First-principles data

Formula; Case; Theory; Remark; Tension-positive in-plane stress of the strain-matched bulk in the direction of the 6.93 Å cell edge [GPa]; σ22 for bulk material strained to match the film (axis 2 in-plane and perpendicular to the 6.93 Å cell edge, tension positive) [GPa]; in-plane shear stress along the 6.93 Å cell axis (absolute value, bulk reference at the same strain) [GPa]
unsupported (111) nanosheet comprising 5 cationic layers of orthorhombic Pbcn-HfO2; indexing cell 4.9 × 5.7 × 5.2 Å, biaxial strain: -3%, adsorbates: none; r²SCAN+rVV10; not checked against measurements; -10.53; -6.72; 2.67